TiSi2 (Cmcm), Cr migration by the vacancy mechanism, on Ti's site, paired with a vacancy of Ti, axes a < c < b, rich limits set by the pure elements or spontaneous vacancies, ignoring other compounds by PBEsol on r2SCAN geometries (remark: the same calculation in r2SCAN missed its lab check; an upper bound; diffusion in real samples may be far faster) => diffusion activation energy at the equilibrium vacancy concentration under Ti-rich conditions 7.45 eV, diffusion activation energy at the equilibrium vacancy concentration under Si-rich conditions 5.44 eV
H3PO4-facilitated splitting of the Si–N linkage of SiF3-NHSi(OH)3 (a molecular model of silicon nitride) by water in aqueous media, associative pathway, 3 additional explicit waters, etchant concentration 1 mol/L by ωB97M-V/C-PCM//B3LYP-D4 (remark: this method missed its lab check) => relative Gibbs energy of intermediate 3 (adduct, 25 °C, separated reactants = 0) -24.3 kJ/mol, relative Gibbs energy of intermediate 4 (adduct, 25 °C, separated reactants taken as zero) -19.1 kJ/mol, free energy of intermediate 5 (adduct) at 25 °C with respect to the separated reactants 30.6 kJ/mol, TS6 Gibbs energy vs. free reactants (Si-O bond rupture, 25 °C) 32.1 kJ/mol, G_rel of intermediate 6 (adduct, 25 °C, zero at isolated reactants) -10.5 kJ/mol, ΔG_rel(TS7) vs. separated reactants, Si-N dissociation, 25 °C -0.6 kJ/mol
orthorhombic (Pca2_1) Hf0.5Zr0.5O2(001) ferroelectric capacitor with Ti-terminated TiN(111) electrodes at zero bias, 8 cation planes thick, ordered alloy, rock-salt TiN strained to fit the film, abrupt single-domain model, polarization counted from cubic fluorite, polarized from bottom to top, with one added H atom in the bottom electrode, one per 79 Å², neutral cell by LDA on r2SCAN+rVV10 geometries (remark: not checked against measurements; the film became distorted at an interface) => added-H formation energy with H2 at 0 K as reference, no corrections 1.69 eV
silicon-doped Ga2O3 in the α (R-3c) phase (Si on 3.12% of Ga sites, 1.3×10²¹ Si atoms per cm³), periodic neutral impurities, r2SCAN lattice of the undoped host, spin-orbit coupling neglected by HSE06 on r2SCAN geometries (remark: not checked against measurements) => free-electron count per dopant 1, calculated band gap of the pristine host 4.616 eV
tetragonal P42/nmc Hf0.5Zr0.5O2 with Al and V substituting 9.38% and 9.38% of the cations, respectively, 0 GPa, Hf13Zr13Al3V3O64 quasirandom supercell, single configuration by hybrid DFT (HSE06) (remark: not checked against measurements; the tetragonal cell is distorted, and is tetragonal only on average) => mean high-frequency relative permittivity 4.55
reaction Al(CH3)(Cp)* → Al(CH3)* + (Cp)* on Al-terminated D023-ZrAl3(110) by rev-vdW-DF2 (remark: this method missed its lab check; no saddle, as the path falls straight to the products; the top lies below the separated reactants or products) => maximum energy along the proposed reaction path, relative to the adsorbed reactant -0.07 eV
Cl* on Si-terminated PtSi(011), axes b < a < c, pre-covered by 3.8 CH3*/nm², periodic surface cell of 1.58 square nanometres by rev-vdW-DF2 (remark: this method missed its lab check on clean surfaces) => adsorption energy ΔE_ads (exothermic negative) -3.91 eV, ΔΔE_ads vs. clean surface (positive = weaker binding) -0.10 eV
COOH on Ru(0001) in the presence of preadsorbed acac (2.5 ligands/nm²), 1.59 nm² cell, acac: acetylacetonate by r2SCAN+rVV10//rev-vdW-DF2 (remark: the same calculation in rev-vdW-DF2 missed its lab check on clean surfaces; the clean surface's cell may differ in width) => ΔΔE_ads vs. clean surface (positive = weaker binding) 0.13 eV
inverse spinel Zn2SnO4 (P4122, no. 91), Mg at the Sn position (Mg_Sn) by r2SCAN with HSE06 band edges (remark: a further charge may be stable) => highest stable defect charge state 0.00 e, minimum stable charge state -2 e
N-decorated regular Si-Si bond near the SiO2/Si(001) interface, in the amorphous SiO2, 0.2 Å away from interface 2 by HISS (remark: one site in one model; the defect moves or rebonds away from this site; not checked against measurements) => E_bind (isolated N atom reference, EF = E_VBM(Si), > 0 if bound) 5.80 eV, N binding energy with respect to the isolated atom, Fermi energy at the centre of the Si band gap (positive if binding is favourable) 5.10 eV
amorphous In-Ga-Zn-O (In:Ga:Zn = 10:1:1), Ga atom (with a share of the trapped electrons; neighbours O at 1.86, 1.88 and 1.96 Å; nearest metal In at 2.78 Å; 1.81 Å from the defect) at an O vacancy (charge 0; the missing O was bonded to 2 In and 1 Ga; nearest metals In at 1.7 Å, Ga at 1.8 Å, In at 2.6 Å, Zn at 3.7 Å and Ga at 3.8 Å) by DFT (r2SCAN) (remark: not checked against measurements; a learned potential made the glass; with the core hole its sign may differ) => Ga 1s binding energy shift in the initial-state approximation, relative to the Ga mean in the pristine film 0.72 eV, Ga 1s BE shift (initial state only, same atom, defective minus pristine) 0.34 eV
bare (111)-oriented palladium surface, C atom (bonded to 3 H and N; one of 2 alike) of intact adsorbed SiMe3(NMe2), adsorbed at a surface density of 0.95 × 10¹⁴ per cm² by r2SCAN ΔSCF on r2SCAN+rVV10 geometries (remark: its lab check passed, but had no case like this) => EB(C 1s) (EF = 0, calibrated to one experimental line) 285.15 eV
a free-standing (001) film of 6 cation layers cut from tetragonal (P42/nmc) Hf0.5Zr0.5O2, indexed on a 3.6 × 3.6 × 5.2 Å cell, Hf and Zr in alternate planes, with 2 H2O taken up on each face per 26 Å² cell by r2SCAN+rVV10 (remark: not checked against measurements; the bare film is only metastable; it may have no barrier to the lower form; sensitive to the arrangement of H; only metastable) => ionisation potential shift relative to the clean slab (measured from the bulk valence band maximum, averaged over the two faces) -1.62 eV
F on O's site in amorphous In-Zn oxide (In:Zn = 1:3), mean over sites by HSE06 (relaxed in HSE06) (remark: a learned potential made the glass; not checked against measurements; the sites that gave a value needn't be typical; some of the neutral vacancies are shallow in r2SCAN, and may ionise in a larger cell) => Fermi level, counted upwards from the conduction band minimum, at which the ion takes two electrons and parts into a neutral O vacancy and a distant ion (charge +1) 0.83 eV
V_O with added N near the a-HfO2/a-Al2O3 interface, in the amorphous Al2O3, 0.1 Å away from interface 1 by TASK (remark: one site in one model; a metastable level in HSE06; includes a wider rearrangement of the stack; the same calculation in HSE06 missed its lab check) => (0/-1) charge transition level above the a-HfO2 VBM 1.12 eV
tantalum aluminum carbide (Ta2AlC) (P63/mmc, no. 194), vacancy-assisted Ti migration, starting from Ti_Al + V_Al, lowest-energy pair with Ti moved to the Ta site by DFT (r2SCAN) => Ti magnetic moment at the saddle point 0.56 Bohr magnetons, transition-state relaxation volume 3.3 Å^3, closest Ti-Al contact in the saddle-point configuration 2.61 Å, closest Ti-Ta contact in the saddle-point configuration 2.63 Å